Calculated properties

- first intermediate in the aqueous cleavage of the Si-Ge bond of Si(OH)2-Ge on an edge of a ten-atom cage cut from silicon and capped with H, as on a (100) face, with Si elsewhere (a cluster model of SiGe) by water, 3 further explicit waters, in pure water, associative path; at this point: adduct: ωB97M-V/SMD//B3LYP-D4 Wiberg index of the scissile Si–Ge bond to the leaving group 0.72, charge of the central Si in Knizia's intrinsic atomic orbital scheme 1.26 e, IAO charge on the leaving Ge -0.28 e
- TS1 of aqueous Si-Ge oxidation by H2O2 in the SiGe cluster model Si(OH)3-Ge(SiH3)3, 3 further explicit waters, etchant at 1 mol/L, multistep oxidation; at this point: Si-O forms and H transfer: ωB97M-V/SMD//B3LYP-D4 Wiberg index of the scissile Si–Ge bond to the leaving group 0.81, charge of the central Si in Knizia's intrinsic atomic orbital scheme 1.58 e, IAO charge on the leaving Ge -0.39 e, Si-O WBO (bond being formed) 0.35
- transition state of the first step in aqueous-phase Si-Ge cleavage of the SiGe model compound Si(GeH3)(OH)2-GeH3 by H2O, 6 further explicit waters, in pure water, associative path; at this point: Si-O forms: ωB97M-V/SMD//B3LYP-D4 Wiberg index of the scissile Si–Ge bond to the leaving group 0.85, charge of the central Si in Knizia's intrinsic atomic orbital scheme 1.18 e, IAO charge on the leaving Ge 0.07 e, Si-O WBO (bond being formed) 0.20